Computed values

At the CCSD(T)//PBE0-D3(BJ) level, the gas-phase reaction WO2I2 → WOI2 + O (remark: not checked against measurements) shows a bond dissociation enthalpy at 298 K of 675.4 kJ/mol.
At the rev-vdW-DF2 level, the band of the antisymmetric deformation of SiH3 bonded to Ge (2 modes per cell) at the reacting site after the step SiH4(g) → SiH3* + H* (at neighbouring atoms of two dimers in one row (bare Ge and bare Ge)) on Si(001)-2×1 surface without adsorbates (simulation cell of 2.4 nm²) (remark: the product may have lower forms) shows a harmonic wavenumber (intensity-weighted mean) of 905 cm-1.
According to harmonic transition-state theory on RPBE//rev-vdW-DF2, the reaction cyclo[C(CHCH2)CCHCHCH]* + O* → cyclo[C(CHCH2)CCCHCH]* + OH* on Ru(10-15) (remark: the barrier may be too low, as DFT didn't follow the whole path) has a log10 of the forward rate constant in s⁻¹ (200 °C, per site at unit coverages) of -5.5, a log10 of the forward rate constant in s⁻¹ (300 °C, per site at unit coverages) of -2.3, a log10 of the forward rate constant in s⁻¹ (400 °C, per site at unit coverages) of 0.0 and a log10 of the backward rate constant in s⁻¹ (300 °C, per site at unit coverages) of -1.6.
According to HSE06 on r²SCAN+rVV10 geometries, wurtzite Al0.67Sc0.33N with 8.33% Be on the cation sublattice and 8.33% O on the anion sublattice (zero pressure, single Al28Sc16Be4N44O4 SQS realization, lowest switching path found with all atoms free to move independently, 48 f.u.) (remark: not checked against measurements) has a switching barrier of 47.0 meV per formula unit.
According to transition-state theory on HSE06-D3(BJ)//r²SCAN+rVV10 with a CCSD(T) cluster correction, the reaction Si2H6(g) → Si2H5* + H* (dissociative adsorption) at two bonded surface atoms (bare Ge and bare Ge) on otherwise H-covered Ge(110) (1.36 nm² cell) (remark: r2SCAN+rVV10 missed its lab check on barriers) has a log10 of the rate of crossing the barrier in s⁻¹ (from the gas at 1 Torr, per free site, 300 °C) of -1.5, a log10 of the rate of crossing the barrier in s⁻¹ (from the gas at 1 Torr, per free site, 400 °C) of -1.0, a log10 of the rate of crossing the barrier in s⁻¹ (from the gas at 1 Torr, per free site, 500 °C) of -0.6, a log10 of the rate constant of crossing the barrier in s⁻¹ (from the adsorbed state, 300 °C) of 5.0, a log10 of the rate constant of crossing the barrier in s⁻¹ (from the adsorbed state, 400 °C) of 6.0 and a log10 of the rate constant of crossing the barrier in s⁻¹ (from the adsorbed state, 500 °C) of 6.8.
According to optB88-vdW//rev-vdW-DF2, CCHCHC(CH)CHC* → CCHCHC(C)CHC* + H* on Rh(111) (remark: not checked against measurements) has a reaction energy (each species adsorbed separately) of -0.15 eV.
At the transition-state theory on ωB97M(2)//PBE0-D3(BJ) level, the gas-phase reaction GeH3(OEt) → GeH2 + EtOH (remark: not checked against measurements) shows a log10 of the high-pressure rate constant in s⁻¹ (200 °C) of -12.9, a log10 of the high-pressure rate constant in s⁻¹ (300 °C) of -8.3 and a log10 of the high-pressure rate constant in s⁻¹ (400 °C) of -5.0.
According to ωB97M-V//ωB97X-D3(BJ), the ionizing collision of an electron with a free CH3 molecule producing CH2 + H⁺ + 2e (remark: not checked against measurements) has a thermochemical threshold energy at 0 K of 18.16 eV.